amorphous InGaZnO4 (a-InGaZnO4), O atom (bonded to 1 In, 1 Ga and 1 Zn; 3.55 Å from the defect) at interstitial H (charge -1; as a hydroxyl; nearest metals Ga at 2.4 Å, Ga at 2.4 Å, Zn at 2.6 Å, Zn at 3.1 Å and Zn at 3.1 Å) by DFT (r2SCAN) (remark: not checked against measurements; a learned potential made the glass; metals trap two of the electrons, and in HSE06 such forms are almost never as stable as charge +1; includes a lasting rearrangement of the glass; without the cell's charged background, about 0.2 eV higher per unit of positive charge; with the core hole its sign may differ) → O 1s BE shift (initial state only) vs. mean O BE of the defect-free film -0.69 eV, O 1s binding energy shift without final-state effects, relative to the same atom in the absence of the defect -0.08 eV